Simulation summary

- monoclinic (P21/c) HfO2 with Ti on 6.25% of the cation sites, clamped to the polar phase's (111) plane at -2% biaxial strain, in its own lowest orientation, one quasi-random Hf30Ti2O64 cell: r²SCAN+rVV10 (remark: the monoclinic phase is strongly distorted) average AIM (Bader) charge of Ti 2.36 e, average AIM (Bader) charge of Hf 2.72 e, average AIM (Bader) charge of O -1.35 e
- tetragonal P42/nmc ZrO2 with Ti substituting 6.25% of the cations, polar-phase (111) in-plane lattice, ε_∥ = +1%, this phase in its lowest-energy epitaxial orientation, single quasirandom Zr30Ti2O64 supercell: r²SCAN+rVV10 average AIM (Bader) charge of Ti 2.34 e, average AIM (Bader) charge of Zr 2.69 e, average AIM (Bader) charge of O -1.34 e
- Hf0.5Zr0.5O2:Ti (12.5 cat%) in the monoclinic P21/c phase, polar-phase (001) in-plane lattice, ε_∥ = +2%, this phase in its lowest-energy epitaxial orientation, single quasirandom Hf14Zr14Ti4O64 supercell: r²SCAN+rVV10 average AIM (Bader) charge of Ti 2.35 e, average AIM (Bader) charge of Hf 2.72 e, average AIM (Bader) charge of Zr 2.68 e, average AIM (Bader) charge of O -1.33 e
- Hf0.5Zr0.5O2 (Pbcn, SG 60) with titanium at 25% of cation sites, zero stress, one Hf12Zr12Ti8O64 special quasirandom structure (SQS): r²SCAN+rVV10 average AIM (Bader) charge of Ti 2.37 e, average AIM (Bader) charge of Hf 2.73 e, average AIM (Bader) charge of Zr 2.70 e, average AIM (Bader) charge of O -1.31 e